Crystal	System	Functional	Remark	Result
W/o-Hf₀.₅Zr₀.₅O₂/W stack in short circuit ((001)-oriented Pca2_1 film, (110)-oriented metal)	8 cation planes thick, ordered alloy, bcc W strained to fit the film, abrupt single-domain model, polarization counted from cubic fluorite, polarized from bottom to top, with one O moved from the film's outermost layer into the electrode at the top interface, one per 79 Å², neutral cell, planes counted from the interface that the polarization points away from	r2SCAN+rVV10	not checked against measurements	mean cation Bader charge q_Bader in cation plane 7 2.66 e; mean cation Bader charge q_Bader in cation plane 8 2.21 e
Al(111)/wz-Al₀.₆₇Sc₀.₃₃N(0001)/Al(111) heterostructure under short-circuit conditions	8 cation planes thick, ordered alloy with zigzag chains of the rarer cation, fcc Al strained to fit the film, abrupt single-domain model, with 1/3 N removed for each outermost cation at its top interface, polarized away from the top interface, planes counted from the interface that the polarization points away from	r2SCAN+rVV10	not checked against measurements	mean cation Bader charge q_Bader in cation plane 7 2.23 e; mean cation Bader charge q_Bader in cation plane 8 2.05 e
tetragonal-phase (P4mm) PbTiO₃(001) with RuO₂-terminated SrRuO₃(001) top and bottom contacts shorted together	tFE = 17 cation layers, PbO-terminated, film strain εxx = εyy = -1%, cubic perovskite SrRuO₃ strained to the FE lattice, sharp interfaces, single domain, layer index starting at the interface at the tail of P	r2SCAN+rVV10	not checked against measurements	mean cation Bader charge q_Bader in cation plane 7 1.43 e; mean cation Bader charge q_Bader in cation plane 8 2.30 e; mean cation Bader charge q_Bader in cation plane 9 1.43 e; mean cation Bader charge q_Bader in cation plane 10 2.30 e; mean cation Bader charge q_Bader in cation plane 11 1.43 e; mean cation Bader charge q_Bader in cation plane 12 2.30 e
tetragonal P4mm PbTiO₃(001) ferroelectric capacitor with Pt(001) electrodes under short-circuit boundary conditions	9 cation planes thick, ending in PbO, fcc Pt strained to fit the film, abrupt single-domain model, planes counted from the interface that the polarization points away from	r2SCAN+rVV10	not checked against measurements	mean cation Bader charge q_Bader in cation plane 7 1.43 e; mean cation Bader charge q_Bader in cation plane 8 2.29 e; mean cation Bader charge q_Bader in cation plane 9 1.18 e
Mo/o-Hf₀.₅Zr₀.₅O₂/Mo stack in short circuit ((001)-oriented Pca2_1 film, (110)-oriented metal)	8 cation planes thick, ordered alloy, bcc Mo strained to fit the film, abrupt single-domain model, polarization counted from cubic fluorite, with 1/6 O added for each outermost cation at its top interface, polarized away from the top interface, planes counted from the interface that the polarization points away from	r2SCAN+rVV10	not checked against measurements	mean cation Bader charge q_Bader in cation plane 7 2.66 e; mean cation Bader charge q_Bader in cation plane 8 2.27 e